First-principles data

r2SCAN meta-GGA run on a-InGaO (In:Ga = 1:5), O atom (bonded to 1 In and 2 Ga; 3.41 Å from the defect) at an O vacancy holding two H (charge +2; as one H on metal and a hydroxyl; the missing O was bonded to 3 Ga; nearest metals Ga at 2.0 Å, Ga at 2.2 Å, Ga at 2.6 Å, Ga at 3.2 Å and Ga at 3.4 Å) (remark: such values missed their lab check; a learned potential made the glass) finished: NQCC C_Q for ¹⁷O = 5.92 MHz, asymmetry parameter of the nuclear quadrupole interaction = 0.71
HSE06 on r2SCAN geometries run on amorphous In-Ga-Zn-O (In:Ga:Zn = 1:3:6), O atom (neighbours Ga at 1.86 Å (which has 4 O), Zn at 1.92 Å (3 O), Zn at 2.13 Å (4 O), In at 2.29 Å (6 O); 2.5 Å from the defect) at an O vacancy (charge +2; the missing O was bonded to 1 Ga and 3 Zn; nearest metals Zn at 2.2 Å, Ga at 2.5 Å, Zn at 2.6 Å, Zn at 2.7 Å and Zn at 3.4 Å) (remark: such values missed their lab check; a learned potential made the glass) finished: NQCC C_Q for ¹⁷O = 3.01 MHz, asymmetry parameter of the nuclear quadrupole interaction = 0.56
LAK on r2SCAN geometries run on amorphous In-Ga-Zn oxide (In:Ga:Zn = 1:2:1), O atom (bonded to 1 In, 1 Ga and 2 Zn at 1.98 to 2.42 Å), defect-free, quenched sample 3 (remark: such values missed their lab check; a learned potential made the glass) finished: NQCC C_Q for ¹⁷O = -2.60 MHz
r2SCAN meta-GGA run on a-InGaZnO4 (cooling rate 3 K/ps), O atom (bonded to 1 In, 2 Ga and 1 Zn; 2.74 Å from the defect) at interstitial H (charge +1; as a hydroxyl; nearest metals Ga at 2.5 Å, Ga at 2.5 Å, In at 2.7 Å, In at 2.7 Å and In at 3.0 Å) (remark: such values missed their lab check; a learned potential made the glass) finished: NQCC C_Q for ¹⁷O = 1.55 MHz, asymmetry parameter of the nuclear quadrupole interaction = 0.73
LAK on r2SCAN geometries run on amorphous In-Ga-Zn-O (In:Ga:Zn = 1:1:4), O atom (bonded to 4 Zn at 1.94 to 2.00 Å), sample 1, generated by quenching, no defect introduced (remark: such values missed their lab check; a learned potential made the glass) finished: NQCC C_Q for ¹⁷O = -1.64 MHz
r2SCAN meta-GGA run on a-InGaO (In:Ga = 1:1), O atom (bonded to 1 In and 2 Ga at 1.84 to 2.11 Å), sample 1, generated by quenching, no defect introduced (remark: such values missed their lab check; a learned potential made the glass) finished: NQCC C_Q for ¹⁷O = 5.22 MHz, asymmetry parameter of the nuclear quadrupole interaction = 0.40
HSE06 on r2SCAN geometries run on amorphous In-Ga-Zn-O (In:Ga:Zn = 4:1:1), O atom (bonded to 4 In; 3.00 Å from the defect) at interstitial H (charge -1; as a hydroxyl; nearest metals In at 2.5 Å, Zn at 2.6 Å, In at 2.7 Å, In at 2.7 Å and In at 3.0 Å) (remark: such values missed their lab check; a learned potential made the glass; it may ionize in a larger cell; metals trap two of the electrons, and in HSE06 such forms are almost never as stable as charge +1) finished: NQCC C_Q for ¹⁷O = 3.14 MHz
r2SCAN meta-GGA run on a-InGaO (In:Ga = 3:1), O atom (bonded to 1 In and 2 Ga; to 2 In and 2 Ga without the defect; 2.98 Å from the defect) at interstitial H (charge -1; as a hydroxyl; nearest metals In at 2.7 Å, In at 2.7 Å, In at 2.7 Å, Ga at 2.8 Å and In at 3.2 Å) (remark: such values missed their lab check; a learned potential made the glass; metals trap two of the electrons, and in HSE06 such forms are almost never as stable as charge +1; includes a lasting rearrangement of the glass) finished: NQCC C_Q for ¹⁷O = 3.90 MHz, asymmetry parameter of the nuclear quadrupole interaction = 0.88
LAK on r2SCAN geometries run on a-InZnO (In:Zn = 1:3), O atom (bonded to 1 In and 3 Zn; 3.75 Å from the defect) at interstitial H (charge -1; as a hydroxyl; nearest metals Zn at 2.4 Å, In at 2.5 Å, Zn at 2.6 Å, In at 2.6 Å and Zn at 2.8 Å) (remark: such values missed their lab check; a learned potential made the glass; metals trap two of the electrons, and in HSE06 such forms are almost never as stable as charge +1; includes a lasting rearrangement of the glass) finished: NQCC C_Q for ¹⁷O = 3.49 MHz
r2SCAN meta-GGA run on amorphous In-Ga-Zn-O (In:Ga:Zn = 10:1:1), O atom (bonded to 3 In; 3.19 Å from the defect) at interstitial H (charge -1; as a hydroxyl; nearest metals Zn at 2.5 Å, In at 2.6 Å, In at 2.7 Å, In at 3.4 Å and In at 3.6 Å) (remark: such values missed their lab check; a learned potential made the glass; it may ionize in a larger cell; metals trap two of the electrons, and in HSE06 such forms are almost never as stable as charge +1; includes a lasting rearrangement of the glass) finished: NQCC C_Q for ¹⁷O = 4.80 MHz, asymmetry parameter of the nuclear quadrupole interaction = 0.23
r2SCAN meta-GGA run on amorphous In-Ga-Zn-O (In:Ga:Zn = 2:2:1), O atom (bonded to 2 In and 2 Ga at 1.82 to 2.59 Å), sample 8, generated by quenching, no defect introduced (remark: such values missed their lab check; a learned potential made the glass) finished: NQCC C_Q for ¹⁷O = 3.41 MHz, asymmetry parameter of the nuclear quadrupole interaction = 0.57
LAK on r2SCAN geometries run on amorphous In-Ga-Zn-O (In:Ga:Zn = 4:2:3), O atom (bonded to 2 In and 1 Ga; 3.76 Å from the defect) at an O vacancy (charge 0; the missing O was bonded to 1 In, 1 Ga and 1 Zn; nearest metals Ga at 1.5 Å, In at 1.7 Å, Zn at 2.3 Å, In at 3.2 Å and Zn at 3.4 Å) (remark: such values missed their lab check; a learned potential made the glass) finished: NQCC C_Q for ¹⁷O = 3.76 MHz
HSE06 on r2SCAN geometries run on amorphous In-Ga-Zn-O (In:Ga:Zn = 2:1:1), O atom (bonded to 2 In, 1 Ga and 1 Zn at 1.84 to 2.25 Å), sample 2, generated by quenching, no defect introduced (remark: such values missed their lab check; a learned potential made the glass; the sign means little, as η is near 1) finished: NQCC C_Q for ¹⁷O = -3.10 MHz
LAK on r2SCAN geometries run on a-InZnO (In:Zn = 1:5), O atom (bonded to 1 In and 3 Zn; 3.45 Å from the defect) at interstitial H (charge +1; as a hydroxyl; nearest metals Zn at 2.4 Å, Zn at 2.5 Å, Zn at 2.6 Å, Zn at 2.6 Å and Zn at 2.7 Å) (remark: such values missed their lab check; a learned potential made the glass; includes a lasting rearrangement of the glass) finished: NQCC C_Q for ¹⁷O = 2.03 MHz
r2SCAN with semicore states run on a-GaZnO (Ga:Zn = 1:2), O atom (bonded to 1 Ga and 2 Zn at 1.84 to 1.97 Å), sample 1, generated by quenching, no defect introduced (remark: such values missed their lab check; a learned potential made the glass) finished: NQCC C_Q for ¹⁷O = 4.10 MHz
r2SCAN meta-GGA run on a-GaZnO (Ga:Zn = 1:5), O atom (bonded to 3 Zn; 3.39 Å from the defect) at an O vacancy holding two H (charge 0; as two H on metals; the missing O was bonded to 4 Zn; nearest metals Zn at 1.7 Å, Zn at 1.8 Å, Zn at 2.8 Å, Zn at 2.9 Å and Zn at 3.7 Å) (remark: such values missed their lab check; a learned potential made the glass) finished: NQCC C_Q for ¹⁷O = 2.60 MHz, asymmetry parameter of the nuclear quadrupole interaction = 0.18
HSE06 on r2SCAN geometries run on amorphous In-Ga-Zn-O (In:Ga:Zn = 3:1:2), O atom (bonded to 1 In, 1 Ga and 1 Zn; 3.51 Å from the defect) at an O vacancy (charge 0; the missing O was bonded to 1 In, 2 Ga and 1 Zn; nearest metals In at 1.7 Å, Ga at 2.0 Å, Zn at 2.1 Å, Ga at 2.2 Å and In at 3.7 Å) (remark: such values missed their lab check; a learned potential made the glass; it may ionize in a larger cell) finished: NQCC C_Q for ¹⁷O = 5.02 MHz
r2SCAN meta-GGA run on amorphous In-Ga-Zn oxide (In:Ga:Zn = 5:1:6), O atom (bonded to 3 In and 1 Zn; 2.58 Å from the defect) at an O vacancy holding two H (charge +2; as one H on metal and a hydroxyl; the missing O was bonded to 1 In, 1 Ga and 1 Zn; nearest metals Zn at 1.7 Å, Ga at 2.0 Å, In at 2.8 Å, Zn at 3.3 Å and Zn at 3.3 Å) (remark: such values missed their lab check; a learned potential made the glass; the sign means little, as η is near 1) finished: NQCC C_Q for ¹⁷O = 1.14 MHz, asymmetry parameter of the nuclear quadrupole interaction = 0.94
HSE06 on r2SCAN geometries run on amorphous In-Ga-Zn-O (In:Ga:Zn = 3:2:1), O atom (bonded to 1 In, 1 Ga and 1 Zn at 1.92 to 2.06 Å), sample 2, generated by quenching, no defect introduced (remark: such values missed their lab check; a learned potential made the glass) finished: NQCC C_Q for ¹⁷O = 4.64 MHz
LAK on r2SCAN geometries run on amorphous In-Zn oxide (In:Zn = 1:1), O atom (bonded to 1 In and 2 Zn at 1.90 to 2.11 Å), defect-free, quenched sample 3 (remark: such values missed their lab check; a learned potential made the glass) finished: NQCC C_Q for ¹⁷O = 2.10 MHz
LAK on r2SCAN geometries run on a-GaZnO (Ga:Zn = 5:1), O atom (bonded to 4 Ga at 1.97 to 2.15 Å), sample 1, generated by quenching, no defect introduced (remark: such values missed their lab check; a learned potential made the glass) finished: NQCC C_Q for ¹⁷O = -0.98 MHz
HSE06 on r2SCAN geometries run on amorphous In-Ga-Zn-O (In:Ga:Zn = 2:1:2), O atom (bonded to 1 In and 2 Ga; 2.96 Å from the defect) at an O vacancy (charge 0; the missing O was bonded to 1 In, 1 Ga and 1 Zn; nearest metals Ga at 1.6 Å, Zn at 1.6 Å, In at 2.0 Å, In at 3.5 Å and Ga at 3.6 Å) (remark: such values missed their lab check; a learned potential made the glass) finished: NQCC C_Q for ¹⁷O = -3.60 MHz
r2SCAN meta-GGA run on amorphous In-Ga-Zn-O (In:Ga:Zn = 2:1:3), O atom (bonded to 2 In and 1 Zn; 2.36 Å from the defect) at interstitial H (charge +1; as a hydroxyl; nearest metals In at 2.3 Å, Zn at 2.5 Å, In at 2.6 Å, Zn at 3.0 Å and In at 3.1 Å) (remark: such values missed their lab check; a learned potential made the glass) finished: NQCC C_Q for ¹⁷O = 4.62 MHz, asymmetry parameter of the nuclear quadrupole interaction = 0.45
r2SCAN meta-GGA run on a-In2O3, O atom (bonded to 4 In; 2.22 Å from the defect) at interstitial H (charge -1; as a hydroxyl; nearest metals In at 2.5 Å, In at 2.5 Å, In at 2.6 Å, In at 2.8 Å and In at 2.8 Å) (remark: such values missed their lab check; a learned potential made the glass; it may ionize in a larger cell; metals trap two of the electrons, and in HSE06 such forms are almost never as stable as charge +1; includes a lasting rearrangement of the glass; the sign means little, as η is near 1) finished: NQCC C_Q for ¹⁷O = 1.15 MHz, asymmetry parameter of the nuclear quadrupole interaction = 0.99